First-principles data

When the (001) face of orthorhombic YCrO3 (d_slab = 7.8 Å) is calculated with DFT (PBEsol) (remark: not the ground state), the computed bandgap is 0.29 eV.

We ran r2SCAN+rVV10 on the (11-20) face of trigonal Cd3S2Te in P3m1 (d_slab = 6.4 Å) and found that its computed bandgap is 1.95 eV.

We ran HSE06 hybrid DFT on the (100) surface of VAlO3 in P21/m (9.8 Å film) (remark: not the ground state) and found that its computed bandgap is 2.58 eV.

We ran DD-PBE0 on trigonal CsPbInCl6 in P312 and found that its computed bandgap is 5.94 eV.